DFT results

vdW-DF gives the (1 0 0) tetragonal AuAg₈ surface (space group I4/mmm, no. 139) (17.2 Å film) a near-Fermi-level density of states (DOS, window half-width ≈ 0.2 eV) of 0.320 states/eV per atom.
DFT-HSE06 gives orthorhombic Ti₂WCo (space group Cmmm, no. 65) a near-Fermi-level density of states (DOS, window half-width ≈ 0.4 eV) of 0.637 states/eV per atom, a spin polarization P close to the Fermi level of 13.02 % and a largest atomic spin magnetic moment of 1.601 μ_B.
PBEsol+DMFT gives Hᵢ[0] in tetragonal Pt₉NiSi₅ (space group I4̄m2, no. 119) (30-atom cell) a max. long-lived d moment (PM state) of 0.090 μ_B and a largest instantaneous d-shell magnetic moment of 0.983 μ_B.
DFT-r2SCAN predicts that Pb_Ca (4-fold site) in orthorhombic Ca₅Sn₃H (space group Fmmm, no. 69) (1 in 20) has a substitution energy E_sub of 0.97 eV.
RS-DDH gives monoclinic SrZnF₄ (space group C2/c, no. 15) a calculated largest gap near E_F of 10.07 eV and a calculated energy gap between occupied and unoccupied states of 10.07 eV.
DFT-PBEsol predicts that tetragonal ordered GaAs₀.₈Sb₀.₂ (space group I4̄, no. 82) has a min. optical phonon freq. at Γ (imag. as negative) of 77.99 cm-1.
DFT-r2SCAN predicts that monoclinic Cu₄MnTeSe₃ (space group Cm, no. 8) has a near-Fermi-level density of states (DOS, window half-width ≈ 0.4 eV) of 0.471 states/eV per atom, a spin polarization P close to the Fermi level of 34.48 %, a largest atomic spin magnetic moment of 3.912 μ_B and a mixing energy relative to Cu₄MnSe₄ and Cu₄MnTe₄ in the I4̄2m structure of 4.380 meV/atom.
HISS gives Nb substituting for Mo (site 1 of 4) in Mo3RuN4 (space group P-6m2) (16.7% Nb) (remark: doubtful: a reported test of magnetic order or of stability may not show what is said of it) a near-Fermi-level density of states (DOS, window half-width ≈ 0.4 eV) of 0.322 states/eV per atom.
TASK predicts that a (110) film of RaTe (about 13 Å thick, with Ba for the outermost Ra) has a calculated E_g^dir of 2.605 eV.
SevenNet-0 (machine-learned potential) predicts that rhombohedral LiFeSn₂O₆ (space group R3, no. 146) has an average volume per atom of 11.5 Å³/atom.
r²SCAN+SOC predicts that Zn_In (4-fold site) in trigonal In₂CuAu₃Sn₃ (space group P3m1, no. 156) (1 in 8) has a near-Fermi-level density of states (DOS, window half-width ≈ 0.4 eV) of 0.337 states/eV per atom.
DFT-HSE06 predicts that the (1 0 0) orthorhombic Sc₂S₂Se surface (space group Immm, no. 71) (3.7 Å film) has an electron affinity (EA) of 3.79 eV.
DFT (LDA) predicts that V_Zr[0] (site 2 of 2) in hexagonal Zr₄InC₂Se (space group P6̄m2, no. 187) (32-atom cell, from the pure elements) (remark: doubtful: it includes the strain energy of another functional's geometry) has a ΔE_f of 5.72 eV.
DFT-PBEsol gives Ag_Pt in orthorhombic Hf₅Co₂Pt (space group Fmmm, no. 69) (1 in 4) a substitution energy E_sub of 2.31 eV.
DFT-HSE06 predicts that the (0 1 0) triclinic Pd₁₃Sn₂ surface (space group P1̄, no. 2) (11.9 Å film) has a calculated E_g of 0.00 eV.
revTPSS predicts that Cu_Al (site 2 of 5) in monoclinic CoAl₇ (space group P2/m, no. 10) (1 in 28) (remark: doubtful: it includes the strain energy of another functional's geometry) has a substitution energy E_sub of -0.17 eV.